Within HSEsol, the (100) surface of MgCd2Hg2S5 (Imm2) (4.1 Å film) is found to have a computed direct band gap of 2.500 eV.